Calculated properties

compound, symmetry, system, experimental value, method, result
AgCl, P42/mnm, -, "AgCl (rock salt, Fm-3m): density = 5.57 g/cm³ (300 K, X-ray)", PBEsol, lattice constant a 7.057 Å; lattice constant c 4.279 Å; density 4.467 g/cm³; mean distance to the nearest neighbour 2.506 Å; shortest distance between two atoms 2.506 Å
calcium aluminum oxide (Ca₂Al₂O₅), Ima2, "Cd_Al defect (4-fold site), 1 in 8", -, r²SCAN, lattice constant a 14.90 Å; lattice constant b 5.370 Å; lattice constant c 5.205 Å; mean distance from the doped site to its 4 nearest neighbours 2.124 Å; change in volume per atom 2.556 %
VMo₃SeTe₇, P3m1, "Br_Te defect (site 6 of 7), 1 in 21", -, r2SCAN+rVV10, lattice constant a 3.532 Å; lattice constant c 27.90 Å; mean distance from the doped site to its 3 nearest neighbours 2.581 Å; change in volume per atom 0.189 %
Fe₂CoGa intermetallic, P4/mmm, "Sn_Ga defect, 1 in 8", -, PBEsol, lattice constant a 3.543 Å; lattice constant c 3.720 Å; mean distance from the doped site to its 12 nearest neighbours 2.610 Å; change in volume per atom 1.464 %
AgSbS₂, P1̄, -, -, PBEsol, lattice constant a 4.336 Å; lattice constant b 6.717 Å; lattice constant c 13.06 Å
rhombohedral AlBiO₃, -, "Ga_Al defect, 1 in 8", -, r²SCAN, lattice constant a 5.393 Å; lattice constant c 13.40 Å; mean distance from the doped site to its 6 nearest neighbours 1.982 Å; change in volume per atom 1.107 %
InCuGa2O4, P-1, "N substituting for O (site 2 of 4), 1 in 16", -, r²SCAN, lattice constant a 2.978 Å; lattice constant b 5.169 Å; lattice constant c 12.64 Å; mean distance from the doped site to its 4 nearest neighbours 1.977 Å; change in volume per atom -0.115 %
LaZnIn intermetallic, C2/m, -, -, r²SCAN, lattice constant a 11.29 Å; lattice constant b 4.794 Å; lattice constant c 8.121 Å; density 6.944 g/cm³; mean distance to the nearest neighbour 2.879 Å; mean distance from In to its 4 nearest neighbours 2.893 Å
titanium niobium aluminum carbide (Ti₅NbAl₂C₄), P3̄m1, -, -, r²SCAN, lattice constant a 3.088 Å; lattice constant c 18.68 Å
scandium rhodium nickel silicide (ScRhNiSi₃), C2/m, "Sn_Si defect (3-fold site), 1 in 24", -, r²SCAN, lattice constant a 5.543 Å; lattice constant b 5.544 Å; lattice constant c 12.07 Å; mean distance from the doped site to its 3 nearest neighbours 2.458 Å; change in volume per atom 1.297 %
LiAlP2S6, -, "Se substituting for P in a sheet, 1 in 8", -, PBEsol, lattice constant a 6.774 Å; lattice constant b 10.40 Å; height between the outermost atoms 3.173 Å; mean distance from the doped site to its 4 nearest neighbours 2.328 Å; change in area per atom 1.486 %
chromium platinum phosphide (CrPt₅P), P4/mmm, "Co_Cr defect, 1 in 4", -, r²SCAN, lattice constant a 3.900 Å; lattice constant c 6.919 Å; mean distance from the doped site to its 12 nearest neighbours 2.785 Å; change in volume per atom -0.299 %